Calculated properties

cyclo[CH2CHCHCHCHCH] adsorbed on Ir(211) by rev-vdW-DF2 -> minimum adsorbate–surface C–Ir distance 2.16 Å, longest intra-adsorbate C-C bond length 1.53 Å
beta-Si3N4 (P63/m), interstitial O, charge -2, no free-carrier scattering, 1e20 defects/cm³, averaged over directions by r2SCAN + T-matrix and Boltzmann transport (remark: this method missed its lab check on dopants that give free carriers; the defect's scattering is probably a little low; this method makes the pure crystal's conductivity far too high) -> κ$_{lat}$ at 300 K with boundary scattering (L = 20 nm) 17.9 W/mK, κ$_{lat}$ at 300 K with boundary scattering (L = 100 nm) 36.4 W/mK, κ$_{lat}$ at 300 K with boundary scattering (L = 1000 nm) 71.0 W/mK
acetic acid adsorbed on dried amorphous SiO2, with strained, exposed Si and 1.4 free OH per nm², undissociated, 0.69 molecules/nm² by RPA@PBEsol//r2SCAN+rVV10 (remark: the same calculation in CCSD(T)-corrected RPA+rSE missed its lab check; one small patch, and a learned potential made the glass; the surface is metastable, as it has a lower form; at best metastable, as a reacted form is lower in r2SCAN+rVV10) -> binding energy to the surface (negative if bound) -1.29 eV
InP, substitutional gold on the indium site (AuIn), net magnetization 3 μB (q = +1), 2 μB (q = 0) by r2SCAN (remark: the spin is unsure; one charge would lose its carrier to a band; this method missed its lab check) -> transition level ε(+1/0) measured from the VBM -0.03 eV, transition level ε(+1/0) measured down from the CBM 1.06 eV; vs observed: InP (F-43m): defect level below the conduction band 0.55 eV (for Au, donor, isolated substitutional, DLTS)
AlN, nitrogen-on-aluminum antisite defect (NAl), charge -1, spin 1/2, about Cs symmetry, nucleus: Al with 4 N at 1.85 to 1.92 Å, 2.98 Å from the atom with the most spin, mean of 2 alike by PBEsol on HSE06 geometries (remark: the isotropic part lacks core polarization) -> isotropic component of the aluminum-27 hyperfine interaction -3.76 MHz, axial hyperfine coupling constant b of ²⁷Al with A∥ = a + 2b 0.67 MHz
SiCl$_3$(a) → SiCl$_2$(a) + Cl(a) on CoSi$_2$(110)-Co/Si by r2SCAN+rVV10//rev-vdW-DF2 (remark: the same calculation in rev-vdW-DF2 missed its lab check) -> energy barrier for the surface reaction from the adsorbed initial state 0.13 eV
gaseous Ca(allyl)2⁻, doublet, anion of: bis(allyl)calcium by ωB97X-D3(BJ) -> length of the shortest bond between central Ca and ligand C 2.598 Å, largest Ca–C separation between centre and ligand 2.639 Å, allyl-Ca-allyl angle 120 degrees
one Al atom on free-standing monolayer 1H-MoTe2 with two Te vacancies, one in each face and as close as they can be by RPBE on r2SCAN+rVV10 geometries (remark: the same calculation in r2SCAN+rVV10 missed its lab check; may not be converged) -> relative energy of the permeation transition state (reference: isolated atom) -1.77 eV, energy at the through-sheet saddle point with respect to an adatom on the defect-free sheet -0.84 eV
InGaZnO$_4$ (P2/m, monoclinic), vacancy–hydrogen complex ($\mathrm{V_{Zn}}$–$\mathrm{H_{i}}$), Ga and Zn ordered in rows, charge -1, atom: Ga with 5 O at 1.87 to 2.02 Å, 3.1 Å from the defect by HSE06 ΔSCF on r2SCAN geometries (remark: such values missed their lab check, which had only other elements) -> Ga 2p XPS chemical shift relative to the defect-free host -0.64 eV
Mo((CH$_3$)$_3$CN)(NH$_2$)* → Mo(NH$_2$)* + (CH$_3$)$_3$CN* on the Mo/N-terminated β-Mo$_2$N(001) surface by optB88-vdW//rev-vdW-DF2 (remark: this method puts whole depositions too far uphill; the program warned about an electronic state) -> reaction energy for separately adsorbed reactants and products 1.05 eV
Ca$_3$Ni$_7$B$_2$ (R-3m, rhombohedral), geometry optimized at the r²SCAN level by HSE06 -> mean Fermi velocity v$_F$ 4.89 ×10⁵ m/s
gas-phase reaction Sn(NMe2)3(OH) → Sn(NMe2)3 + OH by PBE0-D3(BJ) (remark: not checked against measurements) -> bond dissociation enthalpy at 298 K 338.9 kJ/mol, reaction entropy at 298 K and 1 bar 139 J/(mol K)
surface reaction cyclo[CH(CH$_3$)CH$_2$CH$_2$CH$_2$CH$_2$CH$_2$](ads) → cyclo[C(CH$_3$)CH$_2$CH$_2$CH$_2$CH$_2$CH$_2$](ads) + H(ads) on Mo(110) by RPBE//rev-vdW-DF2 (remark: not checked against measurements) -> reaction energy for separately adsorbed reactants and products 0.36 eV
P21/c Hf$_{0.5}$Zr$_{0.5}$O$_2$ with 3.12% of the cations replaced by Ba, charge-balanced by O vacancies at 1.56% site concentration, 0 GPa, Zr$_{16}$Hf$_{15}$BaO$_{63}$ quasirandom supercell, single configuration by LDA (remark: not checked against measurements) -> shortest edge length of the pseudo-cubic unit cell 5.066 Å, intermediate pseudo-cubic cell parameter 5.187 Å, longest pseudocubic lattice parameter 5.233 Å
aqueous-phase ligand substitution [Sr(H$_2$O)$_9$]²⁺ + C$_2$H$_6$O$_7$P$_2$²⁻ → [Sr(C$_2$H$_6$O$_7$P$_2$)(H$_2$O)$_5$] + 4 H$_2$O, ligand, in any protonation state: 1-hydroxyethane-1,1-diphosphonate by ωB97M-V/C-PCM//B3LYP-D4 with no outer waters (remark: the same calculation in ωB97M-V/SMD missed its lab check) -> log10 K$_{assoc}$ at T = 25 °C 14.7
B⁻ + S channel of DEA to gaseous BS by B2GP-PLYP-D3(BJ)//ωB97X-D3(BJ) (remark: not checked against measurements) -> thermochemical onset at 0 K 5.50 eV
gas-phase dissociative electron attachment e⁻ + GaMe2(PH3) → GaMe2⁻ + PH3 by CCSD(T)//ωB97X-D3(BJ) (remark: not checked against measurements) -> thermochemical onset at 0 K -0.77 eV
clean W(110) surface, reaction Hf(MeCp)2Me(OMe) → C14H19HfO* + H* (by C-H scission; Hf(MeCp)2Me(OMe) = methoxo(methyl)bis(methylcyclopentadienyl)hafnium) at a full inhibitor layer of butylphosphonic acid (bound by BuPO3H2 → PC4H10O3* + ½ H2; 5.4 per nm²), less one molecule per cell,, surface cell area 1.48 nm² by rev-vdW-DF2//r2SCAN+rVV10 (remark: not checked against measurements; from a constrained structure, not a true saddle; the reference layer relaxed to a lower form) -> ΔE$_{TS}$ (vs. separated reactants) 4.27 eV, activation barrier from the adsorbed state 4.85 eV, E$_{TS}$(inhibited) − E$_{TS}$(uninhibited), each at its best site 6.67 eV
NiSi (Pnma), free-standing 0.67 nm thick (010) film, 4 atomic layers, with 3.5 O atoms/nm² adsorbed in an ordered layer on the top face, 300 K, current along [100] by r2SCAN (remark: not checked against measurements) -> ballistic conductance per unit width at E − E$_F$ = -0.2 eV 3.17 G₀/nm, ballistic conductance per unit width at E − E$_F$ = -0.1 eV 3.50 G₀/nm, ballistic conductance per unit width at E − E$_F$ = +0.1 eV 3.30 G₀/nm, ballistic conductance per unit width at E − E$_F$ = +0.2 eV 4.35 G₀/nm
extra sodium atom in sp² amorphous BN, q = +1, ensemble mean over amorphous models, lowest-energy site in each by r2SCAN (remark: this method missed its lab check; the glass is a bond-switching model) -> minimum interatomic distance to Na 2.38 Å
baddeleyite-type HfO$_2$, substitutional titanium on the hafnium site (TiHf), net magnetization 0 μB (q = 0), 1 μB (q = -1) by r2SCAN (remark: such values missed their lab check) -> E$_{rel}$ (q = 0, from the q = -1 geometry) 0.90 eV, Huang–Rhys factor on the q = 0 potential energy surface, starting from the q = -1 structure 16, effective vibrational energy ħΩ of the charge 0 state along the 0/-1 configuration coordinate 50 meV, E$_{rel}$ (q = -1, from the q = 0 geometry) 0.90 eV, Huang–Rhys factor on the q = -1 potential energy surface, starting from the q = 0 structure 16, effective vibrational energy ħΩ of the charge -1 state along the 0/-1 configuration coordinate 47 meV
clean Ru(0001) surface, reaction Ru(PhEt)(Et-chd) → Ru(PhEt)* + Et-chd* (Ru(PhEt)(Et-chd) = (1-ethyl-1,4-cyclohexadiene)(ethylbenzene)ruthenium) at a full inhibitor layer of butanethiol (bound by BuSH → C4H9S* + ½ H2; 5.7 per nm²), less one molecule per cell,, surface cell area 1.57 nm² by rev-vdW-DF2//r2SCAN+rVV10 (remark: not checked against measurements; from a constrained structure, not a true saddle) -> ΔE$_{TS}$ (vs. separated reactants) 4.68 eV, activation barrier from the adsorbed state 5.39 eV, E$_{TS}$(inhibited) − E$_{TS}$(uninhibited), each at its best site 6.34 eV
clean alpha-phase Al$_2$O$_3$(0001) substrate after Cr(CO)$_6$ adsorption, undissociated, 0.73 molecules/nm² by RPBE-D3//r2SCAN+rVV10 (remark: not checked against measurements) -> binding energy to the surface (negative if bound) -0.80 eV
Ru substituting for Al at the Σ5 (310)[001] symmetric tilt grain boundary in CsCl-type RuAl, most stable site, one antisite atom per 0.84 nm² by r2SCAN -> distance from the Ru antisite atom to the nearest Al atom 2.39 Å, nearest-neighbour Ru-Ru distance of the antisite atom 2.63 Å, Ru antisite Bader charge -0.89 e, Ru antisite Hirshfeld magnetic moment 0.00 μ_B, Voronoi cell volume of the Ru antisite atom 15.3 Å3